First-principles data

Q: What does rev-vdW-DF2 give for 3R-MoSe2 (R3m) (+1.5% uniaxial strain along [11-20], other dimensions held)?
A: The lowest ω_opt(Γ) (< 0 if imaginary) is 163.4 1/cm.

Task: estimate the PBEsol result for cubic Nb₆VAl intermetallic (Pm3̄, cubic).
Answer: lowest ω_opt(Γ) (< 0 if imaginary) 133.3 1/cm, total EPC strength λ 0.675 and mean free path l_e of conduction electrons at 300 K 1.914 nm

Q: What does PBEsol give for rhombohedral yttrium scandium oxide Y₃ScO₆ (R3̄, rhombohedral) (uniaxial strain ∥ [112̄0]: +2%)?
A: The lowest ω_opt(Γ) (< 0 if imaginary) is 102.3 1/cm, the mean clamped-ion dielectric constant is 4.199 and the directionally averaged long-wavelength refractive index is 2.049.

Task: estimate the PBEsol result for In2Te (R-3m) (at 2 GPa).
Answer: lowest ω_opt(Γ) (< 0 if imaginary) 51.02 1/cm

Q: What does PET-OMat-S+D3(BJ) (machine-learned potential) give for orthorhombic strontium platinum oxide SrPtO₃ (Cmcm, orthorhombic)?
A: The lowest ω_opt(Γ) (< 0 if imaginary) is 104.0 1/cm, the directionally averaged lattice thermal conductivity κ_L at 300 K is 24.59 W/m-K and the Tr(κ_L)/3 at 300 K with zero isotopic mass variance is 24.92 W/m-K.

Task: estimate the GFN1-xTB (tight binding) result for tetragonal B₄P₂AsSb (P4̄m2, tetragonal).
Answer: lowest ω_opt(Γ) (< 0 if imaginary) 103.4 1/cm

Task: estimate the HSE06 result for trigonal TaMo₅ intermetallic (P3̄m1, trigonal).
Answer: lowest ω_opt(Γ) (< 0 if imaginary) 175.4 1/cm

Q: What does HSE06 give for monoclinic Cd₃In₂GaP₃Se₃ (Cm, monoclinic) ((010)-plane biaxial strain: +0.8%)?
A: The lowest ω_opt(Γ) (< 0 if imaginary) is 49.17 1/cm.